Simulation summary

r²SCAN gives the (110) surface of Pd₃Fr₂Te₄ in Fmmm (11.9 Å thick film) a surface energy σ of 0.55 J m⁻².
HSE03 gives Mg₄As₃ in I4̄3d a mean density of states in a window of roughly ±0.4 eV centred on EF of 0.473 states/eV per atom.
PBEsol predicts that the (001) surface of ullmannite-type IrSbSe (12.4 Å thick film) has a surface energy σ of 1.29 J m⁻².
LDA predicts that the (010) surface of Ga6P5Sb in Cm (11.7 Å film) has a theoretical band gap of 0.52 eV.
HSE06+D3(BJ) predicts that a Hᵢ (q = 0) center in V₂WTaS₈ in P6̄m2 (36-atom host supercell, chemical potentials taken from the elemental phases) (remark: doubtful: it includes the strain energy of another functional's geometry) has a formation enthalpy of -0.31 eV.
HSE06 predicts that an Au_Pd center in PdYGe₂ in C2/m (1 in every 8 substituted) (remark: doubtful: the cells may differ in a second way, such as a distortion that only some of them made, so their differences needn't come from the stated change) has a ΔE_sub of 1.18 eV.
LDA gives an Au_Co center in CuNiCoSi in F4̄3m (1 in every 8 substituted) (remark: doubtful: it includes the strain energy of another functional's geometry) a ΔE_sub of 1.65 eV.
HISS+SOC predicts that a Rb_Cs center in CaCsN₃O₆ in R3 (1 in every 4 substituted) has a theoretical largest gap near EF of 5.751 eV and a theoretical energy gap between occupied and unoccupied states of 5.751 eV.
HSE06 predicts that the (101̄0) surface of SnCdYb in P6̄2m (6.5 Å thick film) has a mean density of states in a window of roughly ±0.2 eV centred on EF of 0.613 states/eV per atom.
HSE06 gives Al₂PtSr in R3̄m a mean density of states in a window of roughly ±0.4 eV centred on EF of 0.545 states/eV per atom.
SevenNet-l3i5+D3(BJ) (machine-learned potential) gives SnZrHfS₆ in R3 an arithmetic mean of the Voigt and Reuss shear moduli of 24.31 GPa, a Hill-averaged Young's modulus of 61.21 GPa, a C11 of 117.2 GPa, a C12 of 36.42 GPa, a C13 of 17.49 GPa and a C33 of 47.64 GPa.
WC predicts that a (11-20) film of SnIn₂SrO₆ (thickness ≈ 11 Å, indices referred to the ordered cell, S substituted for the outermost O) has an EA of 4.72 eV.
r2SCAN+rVV10 gives the (101̄1) surface of V₆Ta₇ in R3̄m (4.3 Å thick film) a WF of 4.18 eV.
PBEsol+D3(BJ) predicts that a Pb_Ag center in InAgBa₄ in P4/mmm (1 in every 4 substituted) (remark: doubtful: it includes the strain energy of another functional's geometry) has a ΔE_sub of -1.27 eV.
LDA gives a Si_P center (next to 4 Ga) in Al₂Ga₄N₃P₃ in P2 (1 in every 6 substituted) (remark: doubtful: it includes the strain energy of another functional's geometry) a ΔE_sub of 1.97 eV.
HSEsol predicts that a (001) film of HfSnO4 (about 10 Å thick (on the ordered crystal's own axes), with Se for the outermost O) has an EA of 6.11 eV.